Relaxed structures from a DFT study of a neutral Ge atom on Si's site in clean Si(001)-2×1

They can include metastable forms and reference structures, such as a clean host or a free molecule. Learned potentials proposed many of the starting structures, and made any amorphous part.

A slab (GeH32Si223), relaxed in r2SCAN+rVV10 with the first 64 atoms held:
256
Lattice="15.3748 0 0 0 15.3748 0 0 0 32.5" pbc="T T F"
H 1.133 1.922 6
H 2.711 1.922 6
H 4.977 1.922 6
H 6.554 1.922 6
H 8.82 1.922 6
H 10.398 1.922 6
H 12.664 1.922 6
H 14.242 1.922 6
H 1.133 5.766 6
H 2.711 5.766 6
H 4.977 5.766 6
H 6.554 5.766 6
H 8.82 5.766 6
H 10.398 5.766 6
H 12.664 5.766 6
H 14.242 5.766 6
H 1.133 9.609 6
H 2.711 9.609 6
H 4.977 9.609 6
H 6.554 9.609 6
H 8.82 9.609 6
H 10.398 9.609 6
H 12.664 9.609 6
H 14.242 9.609 6
H 1.133 13.453 6
H 2.711 13.453 6
H 4.977 13.453 6
H 6.554 13.453 6
H 8.82 13.453 6
H 10.398 13.453 6
H 12.664 13.453 6
H 14.242 13.453 6
Si 0 1.922 6.968
Si 3.844 1.922 6.968
Si 7.687 1.922 6.968
Si 11.531 1.922 6.968
Si 0 5.766 6.968
Si 3.844 5.766 6.968
Si 7.687 5.766 6.968
Si 11.531 5.766 6.968
Si 0 9.609 6.968
Si 3.844 9.609 6.968
Si 7.687 9.609 6.968
Si 11.531 9.609 6.968
Si 0 13.453 6.968
Si 3.844 13.453 6.968
Si 7.687 13.453 6.968
Si 11.531 13.453 6.968
Si 0 0 8.327
Si 3.844 0 8.327
Si 7.687 0 8.327
Si 11.531 0 8.327
Si 0 3.844 8.327
Si 3.844 3.844 8.327
Si 7.687 3.844 8.327
Si 11.531 3.844 8.327
Si 0 7.687 8.327
Si 3.844 7.687 8.327
Si 7.687 7.687 8.327
Si 11.531 7.687 8.327
Si 0 11.531 8.327
Si 3.844 11.531 8.327
Si 7.687 11.531 8.327
Si 11.531 11.531 8.327
Si 1.922 0 9.68
Si 5.766 0 9.688
Si 9.609 0 9.68
Si 13.453 0 9.688
Si 1.922 3.844 9.68
Si 5.765 3.844 9.688
Si 9.609 3.844 9.68
Si 13.453 3.844 9.688
Si 1.922 7.687 9.68
Si 5.766 7.687 9.688
Si 9.61 7.687 9.68
Si 13.453 7.687 9.688
Si 1.922 11.531 9.68
Si 5.765 11.531 9.688
Si 9.609 11.531 9.68
Si 13.453 11.531 9.688
Si 1.922 1.922 11.036
Si 5.766 1.922 11.05
Si 9.609 1.922 11.036
Si 13.453 1.922 11.05
Si 1.922 5.766 11.035
Si 5.766 5.766 11.05
Si 9.609 5.766 11.035
Si 13.453 5.766 11.05
Si 1.922 9.609 11.036
Si 5.766 9.609 11.05
Si 9.609 9.609 11.036
Si 13.453 9.609 11.05
Si 1.922 13.453 11.035
Si 5.766 13.453 11.05
Si 9.609 13.453 11.035
Si 13.452 13.453 11.049
Si 0.008 1.921 12.401
Si 3.836 1.922 12.401
Si 7.696 1.921 12.401
Si 11.523 1.922 12.401
Si 0.008 5.766 12.401
Si 3.835 5.765 12.401
Si 7.696 5.766 12.401
Si 11.522 5.766 12.401
Si 0.008 9.609 12.401
Si 3.836 9.61 12.401
Si 7.696 9.609 12.402
Si 11.523 9.61 12.401
Si 0.008 13.453 12.4
Si 3.836 13.453 12.401
Si 7.696 13.453 12.401
Si 11.522 13.453 12.401
Si 0.009 -0.001 13.76
Si 3.827 0 13.76
Si 7.696 0 13.761
Si 11.514 0 13.76
Si 0.017 3.844 13.759
Si 3.835 3.844 13.761
Si 7.705 3.843 13.76
Si 11.522 3.844 13.761
Si 0.009 7.687 13.761
Si 3.827 7.688 13.76
Si 7.696 7.687 13.761
Si 11.514 7.688 13.76
Si 0.017 11.531 13.759
Si 3.836 11.531 13.761
Si 7.704 11.531 13.76
Si 11.522 11.532 13.761
Si 1.917 -0.001 15.145
Si 5.76 0 15.093
Si 9.605 0 15.147
Si 13.447 0 15.092
Si 1.926 3.844 15.146
Si 5.772 3.844 15.093
Si 9.614 3.844 15.147
Si 13.459 3.844 15.092
Si 1.917 7.687 15.146
Si 5.76 7.687 15.093
Si 9.605 7.687 15.147
Si 13.447 7.687 15.092
Si 1.926 11.532 15.145
Si 5.772 11.531 15.093
Si 9.613 11.531 15.147
Si 13.459 11.531 15.091
Si 5.766 1.922 16.441
Si 13.453 1.921 16.439
Si 5.766 5.765 16.441
Si 13.452 5.766 16.441
Si 5.766 9.609 16.441
Si 13.453 9.61 16.439
Si 5.767 13.453 16.441
Si 13.454 13.453 16.44
Si 1.921 1.921 16.515
Si 9.609 1.922 16.517
Si 1.921 5.765 16.517
Si 9.609 5.765 16.518
Si 1.92 9.61 16.515
Si 9.609 9.609 16.517
Si 1.923 13.453 16.516
Si 9.609 13.453 16.517
Si 3.882 1.921 17.835
Si 7.648 1.924 17.84
Si 11.572 1.922 17.837
Si 15.335 1.92 17.836
Si 3.883 5.764 17.837
Si 7.648 5.766 17.839
Si 11.57 5.765 17.839
Si 15.334 5.767 17.837
Si 3.881 9.612 17.835
Si 7.647 9.608 17.839
Si 11.571 9.609 17.837
Si 15.334 9.609 17.836
Si 3.885 13.453 17.838
Si 7.648 13.455 17.839
Si 11.572 13.452 17.837
Si 15.337 13.453 17.836
Si 3.93 0.001 19.196
Si 7.656 0.002 19.2
Si 11.618 -0.001 19.193
Si 3.874 3.841 19.196
Si 7.603 3.845 19.2
Si 11.564 3.842 19.198
Si 15.289 3.843 19.192
Si 3.924 7.69 19.19
Si 7.654 7.686 19.2
Si 11.615 7.688 19.196
Si 15.338 7.688 19.197
Si 3.878 11.531 19.198
Si 7.603 11.531 19.195
Si 11.566 11.531 19.197
Si 15.292 11.531 19.194
Si 15.344 15.373 19.196
Si 1.956 -0.001 20.433
Si 9.645 0.004 20.432
Si 1.887 3.842 20.43
Si 9.578 3.845 20.438
Si 1.951 7.689 20.43
Si 9.642 7.688 20.436
Si 1.89 11.531 20.433
Si 9.578 11.531 20.431
Si 5.797 0.005 20.674
Si 5.731 3.839 20.672
Si 13.423 3.843 20.671
Si 5.789 7.692 20.667
Si 13.481 7.688 20.674
Si 5.736 11.532 20.673
Si 13.425 11.53 20.67
Si 13.486 15.371 20.67
Si 1.922 1.922 21.765
Si 9.615 1.923 21.772
Si 1.909 5.765 21.761
Si 9.622 5.767 21.766
Si 1.924 9.609 21.766
Si 9.611 9.611 21.768
Si 1.924 13.453 21.767
Si 9.612 13.454 21.762
Si 5.77 1.923 22.084
Si 13.458 1.918 22.069
Si 5.725 5.768 22.058
Si 13.449 5.764 22.076
Si 5.766 9.609 22.076
Si 13.454 9.611 22.076
Si 13.456 13.449 22.075
Si 5.766 13.457 22.074
Si 3.73 1.817 23.316
Si 11.433 1.806 23.313
Si 0.112 2.027 23.311
Si 7.808 2.02 23.323
Si 0.106 5.657 23.312
Ge 7.767 5.663 23.349
Si 3.711 5.876 23.31
Si 11.42 5.868 23.316
Si 3.733 9.502 23.313
Si 11.422 9.503 23.317
Si 0.114 9.716 23.314
Si 7.8 9.726 23.313
Si 0.114 13.342 23.314
Si 7.801 13.349 23.308
Si 3.735 13.564 23.315
Si 11.421 13.553 23.309
Si 2.838 3.844 24.048
Si 0.993 7.686 24.049
Si 10.527 11.529 24.048
Si 8.698 15.369 24.044
Si 10.553 3.829 24.054
Si 8.696 7.717 24.075
Si 2.86 11.533 24.051
Si 0.988 15.373 24.051
Si 3.209 0.002 24.77
Si 0.618 3.842 24.771
Si 8.341 3.803 24.815
Si 3.213 7.689 24.774
Si 10.922 7.689 24.779
Si 0.64 11.529 24.769
Si 8.306 11.54 24.771
Si 10.918 15.366 24.773

A slab (GeH32Si223), relaxed in r2SCAN+rVV10 with the first 64 atoms held:
256
Lattice="15.3748 0 0 0 15.3748 0 0 0 32.5" pbc="T T F"
H 1.133 1.922 6
H 2.711 1.922 6
H 4.977 1.922 6
H 6.554 1.922 6
H 8.82 1.922 6
H 10.398 1.922 6
H 12.664 1.922 6
H 14.242 1.922 6
H 1.133 5.766 6
H 2.711 5.766 6
H 4.977 5.766 6
H 6.554 5.766 6
H 8.82 5.766 6
H 10.398 5.766 6
H 12.664 5.766 6
H 14.242 5.766 6
H 1.133 9.609 6
H 2.711 9.609 6
H 4.977 9.609 6
H 6.554 9.609 6
H 8.82 9.609 6
H 10.398 9.609 6
H 12.664 9.609 6
H 14.242 9.609 6
H 1.133 13.453 6
H 2.711 13.453 6
H 4.977 13.453 6
H 6.554 13.453 6
H 8.82 13.453 6
H 10.398 13.453 6
H 12.664 13.453 6
H 14.242 13.453 6
Si 0 1.922 6.968
Si 3.844 1.922 6.968
Si 7.687 1.922 6.968
Si 11.531 1.922 6.968
Si 0 5.766 6.968
Si 3.844 5.766 6.968
Si 7.687 5.766 6.968
Si 11.531 5.766 6.968
Si 0 9.609 6.968
Si 3.844 9.609 6.968
Si 7.687 9.609 6.968
Si 11.531 9.609 6.968
Si 0 13.453 6.968
Si 3.844 13.453 6.968
Si 7.687 13.453 6.968
Si 11.531 13.453 6.968
Si 0 0 8.327
Si 3.844 0 8.327
Si 7.687 0 8.327
Si 11.531 0 8.327
Si 0 3.844 8.327
Si 3.844 3.844 8.327
Si 7.687 3.844 8.327
Si 11.531 3.844 8.327
Si 0 7.687 8.327
Si 3.844 7.687 8.327
Si 7.687 7.687 8.327
Si 11.531 7.687 8.327
Si 0 11.531 8.327
Si 3.844 11.531 8.327
Si 7.687 11.531 8.327
Si 11.531 11.531 8.327
Si 1.922 0 9.68
Si 5.766 0 9.688
Si 9.61 0 9.68
Si 13.453 0 9.688
Si 1.922 3.844 9.681
Si 5.766 3.844 9.688
Si 9.609 3.844 9.681
Si 13.453 3.844 9.688
Si 1.922 7.687 9.68
Si 5.766 7.687 9.688
Si 9.61 7.687 9.68
Si 13.453 7.687 9.688
Si 1.922 11.531 9.68
Si 5.765 11.531 9.688
Si 9.609 11.531 9.68
Si 13.453 11.531 9.688
Si 1.922 1.922 11.036
Si 5.766 1.922 11.05
Si 9.61 1.922 11.036
Si 13.453 1.922 11.05
Si 1.922 5.766 11.036
Si 5.766 5.766 11.05
Si 9.61 5.766 11.036
Si 1.922 9.609 11.035
Si 5.765 9.609 11.05
Si 9.609 9.609 11.035
Si 13.453 9.609 11.049
Si 1.922 13.453 11.035
Si 5.766 13.453 11.05
Si 9.609 13.453 11.035
Si 13.452 13.453 11.049
Si 13.453 5.766 11.05
Si 0.008 1.921 12.402
Si 3.836 1.923 12.401
Si 7.696 1.921 12.401
Si 11.523 1.922 12.402
Si 0.008 5.766 12.402
Si 3.836 5.766 12.401
Si 7.696 5.766 12.401
Si 11.523 5.766 12.402
Si 0.008 9.609 12.401
Si 3.835 9.609 12.401
Si 7.696 9.608 12.401
Si 11.523 9.61 12.401
Si 0.008 13.453 12.4
Si 3.835 13.454 12.401
Si 7.696 13.453 12.401
Si 11.522 13.453 12.401
Si 3.828 0.001 13.76
Si 7.697 0 13.761
Si 11.515 0 13.76
Si 0.016 3.844 13.761
Si 3.835 3.844 13.761
Si 7.706 3.843 13.76
Si 11.523 3.844 13.762
Si 0.009 7.688 13.761
Si 3.828 7.687 13.76
Si 7.697 7.687 13.761
Si 11.515 7.688 13.76
Si 0.013 11.531 13.759
Si 3.831 11.531 13.759
Si 7.704 11.531 13.759
Si 11.521 11.531 13.76
Si 0.009 15.373 13.761
Si 1.919 -0.001 15.146
Si 5.762 0.001 15.094
Si 9.606 0 15.147
Si 13.448 -0.001 15.092
Si 1.926 3.844 15.146
Si 5.772 3.844 15.091
Si 9.615 3.844 15.147
Si 13.458 3.844 15.095
Si 1.919 7.688 15.146
Si 5.761 7.687 15.093
Si 9.606 7.688 15.147
Si 13.448 7.689 15.093
Si 1.922 11.532 15.145
Si 5.768 11.531 15.087
Si 9.613 11.531 15.146
Si 13.456 11.531 15.094
Si 5.77 1.924 16.441
Si 13.456 1.919 16.44
Si 5.77 5.764 16.441
Si 13.455 5.768 16.441
Si 5.763 9.612 16.438
Si 13.449 9.61 16.443
Si 5.763 13.45 16.437
Si 13.45 13.453 16.442
Si 1.922 1.921 16.515
Si 9.614 1.922 16.517
Si 1.922 5.766 16.517
Si 9.614 5.766 16.517
Si 1.917 9.611 16.516
Si 9.608 9.61 16.517
Si 1.919 13.452 16.517
Si 9.609 13.452 16.517
Si 3.885 1.92 17.834
Si 7.654 1.923 17.839
Si 11.576 1.92 17.838
Si 15.337 1.921 17.838
Si 3.886 5.765 17.836
Si 7.653 5.767 17.838
Si 11.575 5.767 17.84
Si 15.337 5.767 17.839
Si 3.88 9.615 17.832
Si 7.644 9.612 17.834
Si 11.567 9.609 17.843
Si 15.331 9.608 17.839
Si 3.882 13.447 17.835
Si 7.644 13.449 17.833
Si 11.568 13.453 17.841
Si 15.333 13.456 17.839
Si 11.61 0 19.201
Si 15.334 0.001 19.201
Si 3.877 3.841 19.194
Si 7.625 3.846 19.199
Si 11.581 3.843 19.194
Si 15.293 3.844 19.195
Si 3.918 7.693 19.185
Si 7.651 7.693 19.192
Si 11.607 7.687 19.203
Si 15.331 7.687 19.202
Si 3.879 11.53 19.203
Si 7.605 11.531 19.197
Si 11.563 11.531 19.203
Si 15.292 11.532 19.194
Si 3.922 15.371 19.188
Si 7.651 15.369 19.19
Si 1.892 3.843 20.433
Si 9.603 3.846 20.44
Si 1.948 7.689 20.429
Si 9.627 7.693 20.44
Si 1.89 11.531 20.435
Si 9.574 11.531 20.441
Si 1.951 15.373 20.43
Si 9.629 15.367 20.435
Si 13.477 0.006 20.681
Si 5.746 3.84 20.657
Si 13.434 3.844 20.678
Si 5.786 7.701 20.656
Si 13.475 7.681 20.683
Si 5.741 11.529 20.679
Si 13.427 11.532 20.671
Si 5.792 15.364 20.659
Si 1.925 1.919 21.765
Si 9.676 1.917 21.761
Si 1.915 5.768 21.762
Si 9.684 5.77 21.764
Si 1.926 9.608 21.766
Si 9.614 9.613 21.779
Si 1.926 13.454 21.766
Si 9.613 13.451 21.778
Si 5.714 5.772 22.034
Si 5.75 1.916 22.051
Si 13.443 1.925 22.087
Si 13.44 5.761 22.093
Si 5.771 9.606 22.084
Si 13.459 9.613 22.073
Si 5.771 13.455 22.082
Si 13.459 13.451 22.074
Si 3.732 1.81 23.313
Si 7.794 1.897 23.27
Si 11.414 1.913 23.338
Si 0.111 2.027 23.309
Si 0.107 5.658 23.31
Ge 7.756 5.776 23.32
Si 11.413 5.775 23.345
Si 3.717 5.882 23.311
Si 3.734 9.502 23.317
Si 11.434 9.512 23.319
Si 0.116 9.713 23.313
Si 7.805 9.733 23.334
Si 0.116 13.347 23.314
Si 7.802 13.335 23.332
Si 3.735 13.561 23.316
Si 11.432 13.554 23.318
Si 0.999 0.002 24.049
Si 2.856 3.843 24.043
Si 0.997 7.683 24.049
Si 8.862 3.813 24.052
Si 8.791 7.765 24.072
Si 2.853 11.532 24.052
Si 10.544 11.533 24.059
Si 8.777 15.316 24.051
Si 10.977 0.026 24.744
Si 11.048 3.839 24.702
Si 0.639 3.842 24.76
Si 3.218 7.691 24.78
Si 10.994 7.667 24.751
Si 0.632 11.53 24.767
Si 8.32 11.535 24.788
Si 3.221 15.373 24.777
